{"compound": "C dangling bond (backed by three Si, a C adatom over a second-layer C) near the interface of SiO2 on the polar faces of 4H-SiC (model 2)", "system": "a-SiO2, 0.4 Å from interface 1 with the Si-terminated (0001) face of 4H-SiC", "method": "HSE06 hybrid DFT", "remark": "one site in one model; this method missed its lab check", "effective correlation energy U (charge 0) [eV]": 0.85}
{"compound": "interstitial H in amorphous In-Ga-Zn-O with an In:Ga:Zn atomic ratio of 1:3:6", "system": "Ga–H–Ga bridge in charge state -1, bonds of 1.57 and 1.78 Å, min. H···O separation 2.45 Å", "method": "r2SCAN meta-GGA", "remark": "a learned potential made the glass; this method's wavenumbers just missed their lab check", "highest harmonic wavenumber of H [cm-1]": 2029, "Bader charge of H [e]": -0.45}
{"compound": "pair of neutral H and As atoms in vacuum", "system": "collision treated classically, repulsive wall only, lowest state found, as a function of relative translational energy", "method": "scalar-relativistic MP2", "remark": "not checked against measurements", "momentum-transfer cross section (at 100 eV) [Å²]": 0.885, "momentum-transfer cross section (at 300 eV) [Å²]": 0.382, "momentum-transfer cross section (at 1000 eV) [Å²]": 0.135, "momentum-transfer cross section (at 3000 eV) [Å²]": 0.0427}
{"compound": "pair of neutral Sr and Pb atoms in vacuum", "system": "lowest-energy spin-unrestricted solution found", "method": "scalar-relativistic Hartree-Fock", "remark": "unlike r2SCAN's", "net number of unpaired spins (1.8 Å apart)": 2, "net number of unpaired spins (2 Å apart)": 2}
{"compound": "low-density amorphous InGaZnO4 (5.53 g/cm³)", "system": "H atom (neighbours In at 1.69 Å (which has 4 O); nearest O at 2.55 and 2.58 Å) at an O vacancy holding two H (charge 0; as two H on metals; the missing O was bonded to 2 In and 2 Zn; nearest metals In at 2.0 Å, Zn at 2.2 Å, In at 2.3 Å, Zn at 2.5 Å and Zn at 3.5 Å)", "method": "r2SCAN meta-GGA", "remark": "such values missed their lab check, which had only other elements; a learned potential made the glass", "quadrupole coupling C_Q of ²H [MHz]": 0.066, "field-gradient asymmetry η": 0.03}
{"compound": "GaN", "system": "silver substituting for gallium (Ag_Ga), global-minimum configuration found for each charge state", "method": "HSE06 hybrid DFT", "remark": "not checked against measurements", "lowest principal value of the elastic dipole (positive if it expands the crystal) (charge 0) [eV]": 7.5, "middle principal value of the elastic dipole (positive if it expands the crystal) (charge 0) [eV]": 7.7, "highest principal value of the elastic dipole (positive if it expands the crystal) (charge 0) [eV]": 12.3}
{"compound": "O on Se's site in free-standing monolayer 1T-ZrSe2", "method": "HSE06 hybrid DFT", "remark": "a lower bound, as the guest's own compounds aren't counted; not checked against measurements", "formation energy when neutral (Zr-rich, with O from O2 gas) [eV]": -4.86, "formation energy when neutral (Se-rich, with O from O2 gas) [eV]": -2.51}
{"compound": "the gas-phase ion-pair formation e⁻ + WSF3 → WSF2⁺ + F⁻ + e⁻", "method": "PBE0-D3(BJ)//ωB97X-D3(BJ)", "remark": "not checked against measurements", "thermochemical threshold energy at 0 K [eV]": 10.37}
{"compound": "3C-SiC", "space_group": "F-43m", "system": "O on C's site, charge +1, 1 unpaired electron, no free-carrier scattering, 1e20 defects/cm³", "method": "PBEsol (partly with r²SCAN force constants) + T-matrix and Boltzmann transport", "remark": "the same calculation in r2SCAN missed its lab check on dopants that give free carriers; the defect's scattering is probably a little low; leaves out scattering by the defect's spin or reorientation", "reduction of the lattice thermal conductivity at 300 K [%]": 46, "added thermal resistivity at 300 K [m K/kW]": 1.8}
{"compound": "missing O atom near the interface of amorphous SiO2 with amorphous InGaZnO4, atomistic model 2", "system": "mixed Ga/In/Zn coordination (1/1/1), 2.3 Å inside a-InGaZnO4 from interface 1, E_F at the top of the a-InGaZnO4 valence band, μ set by molecular O2", "method": "HISS", "remark": "one site in one model; includes a wider rearrangement of the stack; not checked against measurements", "formation energy (charge 0) [eV]": 4.37}
{"compound": "gas-phase reaction NHCl⁻ → NH⁻ + Cl", "method": "ωB97M-V//ωB97X-D3(BJ)", "remark": "not checked against measurements", "dissociation energy at 0 K [eV]": 3.61}
{"compound": "a 5-layer stack of MoS2 in AbA CaC AcA CaC AcA stacking", "system": "sites lettered from the bottom, anions in capitals", "method": "DFT-LDA", "remark": "not checked against measurements", "valence band maximum relative to the vacuum above [eV]": -5.438, "conduction band minimum relative to the vacuum above [eV]": -4.634}